First-principles data

Q: What does DFT (PBEsol) give for VCuI2H (P2/m)?
A: The magnetic moment per atom is 0.0 μB per atom.